Computed values

| Crystal | System | Functional | Remark | Result |
|---|---|---|---|---|
| hydroxylated α-Al2O3(0001) slab carrying 15.3 bridging OH groups per square nanometre | reaction O-AlMe(OiPr)* + O → O-Al(OiPr)(CH2)* + OH (hydrogen abstraction by a radical; following O-H* + AlMe2(OiPr) → O-AlMe(OiPr)* + CH4; the grafted Al is bonded to one O and one OH of the surface), simulation box cross-sectional area: 1.37 nm2 | HSE06-D3(BJ)//r2SCAN+rVV10 | not checked against measurements | ΔE from infinitely separated reactants to infinitely separated products -0.12 eV |
| the reaction Al(CH3)* + H* → Al* + CH4* on Al-terminated NiAl(100) | - | r2SCAN+rVV10//rev-vdW-DF2 | this method puts whole depositions too far uphill | reaction energy for separately adsorbed reactants and products 0.47 eV |
| MgF2(110) slab | ligand transfer F* + Al(CH3)3 → CH3* + AlF(CH3)2, which hands CH3 to a top Mg atom (originally bonded to 5 F; already with 1 CH3 in place of as many F), periodic surface cell, 1.58 nm² in area | ωB97M-V//r2SCAN+rVV10 | not checked against measurements; the product has a lower form | ΔE_r from isolated reactants to desorbed products 1.98 eV |
| Ge(001) 2×1 surface without co-adsorbates | reaction In(CH3)2* → InCH3* + CH3* (decomposition of an adsorbed fragment; the group's CH3 moves to a surface Ge atom that is three or more bonds from its site, and its In atom bonds to a surface Ge atom that is two bonds from its site) at the two atoms of one dimer (Ge-In(CH3)2 and Ge-CH3), slab model with a 2.56 nm² lateral cell | rev-vdW-DF2//r2SCAN+rVV10 | not checked against measurements; the reference surface relaxed to a lower form | energy of reaction -0.63 eV; reaction energy to the product at the most stable site found -0.92 eV |
| the reaction AlH(CH3)2I* → Al(CH3)2I* + H* on Al/Cu-terminated θ-CuAl2(101) | - | RPBE//rev-vdW-DF2 | this method puts whole depositions too far uphill; a bond is so stretched that an adsorbate may be little more than its pieces; an adsorbate has partly split | reaction energy for separately adsorbed reactants and products 0.00 eV |
| dissociation of adsorbed CO into C and O adatoms on Mo(110) with 8.9 preadsorbed Cl atoms per nm² | slab area 1.12 × 10⁻¹⁴ cm² per cell | r2SCAN+rVV10//rev-vdW-DF2 | not checked against measurements; the surface itself rearranges; the layer rearranges into a higher form than its reference, and a lower one may exist | reaction energy for separately adsorbed reactants and products -1.63 eV |
| elementary step CH2OH* + * → CHOH* + H* on Ir(100) | - | RPBE//rev-vdW-DF2 | not checked against measurements | reaction energy for separately adsorbed reactants and products -0.55 eV |
| reaction H2O2* → 2 OH* on Rh(111) precovered with 2.5 Me-amd per nm² | 1.57 nm² cell, Me-amd: N,N'-dimethylacetamidinate | optB88-vdW//rev-vdW-DF2 | not checked against measurements | reaction energy for separately adsorbed reactants and products -2.72 eV |
| a-ZrO2 | reaction Zr-O + HBr → Zr-Br + H-O of one molecule with one Zr-O bond, one scissile bond of 1.94 Å selected for a low-lying transition state, with 6 O around the target Zr and 2 Zr around the leaving O, whose other bond is at 150° to it | r2SCAN on r2SCAN+rVV10 geometries | the same calculation in r2SCAN+rVV10 missed its lab check on reaction energies; a learned potential made the glass; other bonds change too; the search is unsure in glasses with a metal; the molecule falls apart with no barrier; the attacked bond doesn't fully break | overall reaction energy from the free gas molecule and guest-free glass to the product (negative if downhill) 0.09 eV |
| p-OSG (SiCOH) with 2 CH3 per 3 Si (cell composition Si27C18O45H54) | reaction Si-CH3 + HBr → Si-Br + CH4 of one molecule with one Si-CH3 bond, representative scissile bond of 1.84 Å, attacked Si center bearing 3 O and 1 C, departing C bearing 3 H and 1 Si, angled 110°, 111° and 111° from that bond | PBE0-D3(BJ) on r2SCAN+rVV10 geometries | the same calculation in r2SCAN+rVV10 missed its lab check on reaction energies; the glass is a bond-switching model | reaction energy ΔE (from the isolated molecule and bare glass, byproduct released as gas, negative if favorable) -0.95 eV |
| elementary step SiHCl3* + * → SiCl3* + H* on Cu(111) | - | optB88-vdW//rev-vdW-DF2 | not checked against measurements | reaction energy for separately adsorbed reactants and products -0.42 eV |
| splitting of SiH2Cl2* into SiH2Cl* and Cl* on Si-terminated RhSi(011) in the MnP structure type, indexed with b < a < c, precovered by 12.6 Si per square nanometre | slab area 1.58 × 10⁻¹⁴ cm² per cell | r2SCAN+rVV10//rev-vdW-DF2 | not checked against measurements; the surface itself rearranges; the search may have missed a lower arrangement of the layer | reaction energy for separately adsorbed reactants and products -0.83 eV |